Calculated properties

Crystal & Symmetry & Case & Theory & Remark & Result \\
\hline
tetragonal hafnium germanide Hf$_{3}$Ge$_{2}$ & P4/mbm & Cd$_{Ge}$ center, 1 out of 12 & PBEsol & - & DOS within ~0.4 eV of E$_{F}$ 0.681 states/eV per atom \\
ScPt12Sn3 & P4/mmm & neutral Pt vacancy (site 5 of 5), 32-atom cell & HSE06 & - & DOS within ~0.4 eV of E$_{F}$ 0.355 states/eV per atom \\
orthorhombic yttrium platinum silicide Y$_{3}$Pt$_{2}$Si$_{3}$ & Cmcm & Al$_{Si}$ center (9-fold site), 1 out of 18 & PBEsol & - & DOS within ~0.4 eV of E$_{F}$ 0.448 states/eV per atom \\
tetragonal Pd$_{7}$SnP$_{2}$Te$_{2}$ & I4/mmm & S$_{P}$ center, 12.5% S-doped & PBEsol & - & DOS within ~0.4 eV of E$_{F}$ 0.401 states/eV per atom \\
tetragonal LaNiGa$_{3}$ intermetallic & I4mm & Al$_{Ga}$ center (6-fold site), 1 out of 15 & PBEsol & - & DOS within ~0.4 eV of E$_{F}$ 0.503 states/eV per atom \\
monoclinic hafnium niobium carbide Hf$_{4}$NbC$_{5}$ & C2/m & V$_{C}^{0}$ center (site 1 of 3), 30-atom supercell & PBEsol & doubtful: it relaxed to a cell whose proportions differ from the given one's by over 8% & DOS within ~0.4 eV of E$_{F}$ 0.224 states/eV per atom \\
Hf6FeTe2 & P31m & Cl substituting for Te, 1 in 6 & PBEsol & - & DOS within ~0.4 eV of E$_{F}$ 0.730 states/eV per atom \\
Ta7W5 & Cmmm & neutral Ta vacancy (next to 7 Ta and 7 W), 24-atom cell & r2SCAN+SOC & - & DOS within ~0.4 eV of E$_{F}$ 0.859 states/eV per atom \\
orthorhombic InGa$_{3}$N$_{2}$As$_{2}$ & Cmm2 & - & PBEsol & - & DOS within ~0.4 eV of E$_{F}$ 0.157 states/eV per atom \\
rhombohedral palladium selenide Pd$_{3}$Se$_{4}$ & R$\bar{3}$m & - & r2SCAN+D3(BJ) & - & DOS within ~0.4 eV of E$_{F}$ 0.378 states/eV per atom \\
1T-TiSe2 & P-3m1 & Ir substituting for Ti, 1 in 9 & HSE06 & - & DOS within ~0.4 eV of E$_{F}$ 0.162 states/eV per atom \\
tetragonal Pd$_{2}$CuIn intermetallic & P4/mmm & B$_{i}^{0}$ center, 32-atom supercell & r2SCAN+SOC & - & DOS within ~0.4 eV of E$_{F}$ 0.290 states/eV per atom \\
orthorhombic Ti$_{3}$NSe & Cmcm & Br$_{Se}$ center, 1 out of 6 & PBEsol & - & DOS within ~0.4 eV of E$_{F}$ 0.639 states/eV per atom \\
cubic strontium magnesium nitride Sr$_{6}$Mg$_{2}$N & Fm$\bar{3}$m & - & r2SCAN & - & DOS within ~0.4 eV of E$_{F}$ 0.896 states/eV per atom \\
cubic Ta$_{3}$Mo intermetallic & Fm$\bar{3}$m & Mo$_{Ta}^{0}$ center (next to 4 Mo and 4 Ta), 32-atom supercell & PBEsol & - & DOS within ~0.4 eV of E$_{F}$ 1.029 states/eV per atom \\
trigonal zirconium nickel germanide ZrNi$_{6}$Ge$_{6}$ & P$\bar{3}$1m & Al$_{Ge}$ center (site 2 of 3), 1 out of 18 & LDA & - & DOS within ~0.4 eV of E$_{F}$ 0.646 states/eV per atom \\
CsCl-type RhIn & Pm-3m & Zr substituting for In, 12.5% Zr & optB88-vdW & - & DOS within ~0.4 eV of E$_{F}$ 0.545 states/eV per atom \\
Hf2TaAlC3 & R3m & - & HSE06 & - & DOS within ~0.4 eV of E$_{F}$ 0.267 states/eV per atom \\
tetragonal MgAuZn$_{2}$ intermetallic & I4/mmm & Cd$_{Zn}$ center, 1 out of 16 & HISS & doubtful & DOS within ~0.4 eV of E$_{F}$ 0.192 states/eV per atom \\
USn3 & P4/mmm & neutral U vacancy, 32-atom cell & mBEEF & - & DOS within ~0.4 eV of E$_{F}$ 0.991 states/eV per atom; spin polarization P close to the Fermi level 19.14 %; maximum local spin moment 2.442 Bohr magnetons \\
Ta5W2CN6 & P3m1 & O substituting for N (site 3 of 6), 16.7% O & r2SCAN & - & DOS within ~0.4 eV of E$_{F}$ 0.298 states/eV per atom \\
monoclinic SrAlP$_{2}$O$_{8}$ & C2/m & - & r2SCAN & - & DOS within ~0.4 eV of E$_{F}$ 0.594 states/eV per atom \\
orthorhombic Sr$_{2}$Rh$_{5}$Zn$_{5}$ intermetallic & Pmmm & V$_{Rh}^{0}$ center (next to 3 Rh and 5 Zn), 24-atom supercell & HSE12 & - & DOS within ~0.4 eV of E$_{F}$ 0.332 states/eV per atom \\
NbMo & Pm-3m & Hf substituting for Nb, 25% Hf & WC & - & DOS within ~0.4 eV of E$_{F}$ 0.989 states/eV per atom \\